Computed values

Crystal, Space group, System, experiment, Method, Result
TlHgCl3, Pnma, -, -, PBEsol, volume 27.2 Å³/atom
anticotunnite lithium oxide, -, "rhenium at the lithium position (3-fold site), doped with 6.25% rhenium", undoped Li2O (Fm-3m): band gap 8.0 eV (single crystal), HSE06, computed widest gap near the Fermi level 3.453 eV; computed gap between filled and empty levels 2.372 eV
Cu2GeSe3 (copper germanium selenide), No. 36, "(100) surface plane, 11.7 Å thick film", -, HSEsol, electron affinity 4.10 eV
Sn4GeSSe9, No. 8, "2D sheet, 1L nanosheet", -, PET-MAD-S 1.6+D3(BJ) (machine-learned potential), cleavage energy 0.31 J/m2
NbTaIn2N4, No. 187, -, -, LAK, density of states within about 0.4 eV of the Fermi level 0.042 states/eV per atom
RaS2, No. 15, -, -, PBEsol, lattice constant a 9.276 Å; lattice constant b 4.809 Å; lattice constant c 9.303 Å; density 5.269 g/cm³; mean distance to the nearest neighbour 2.481 Å; β of the conventional cell 118.2 °
NaO2Cl(010) surface, No. 15, 12.9 Å thick film, -, HSE06, surface energy 0.17 J/m2
AlLa2Si(010) surface, No. 26, 6.1 Å thick film, -, r²SCAN+rVV10+SOC, work function 3.28 eV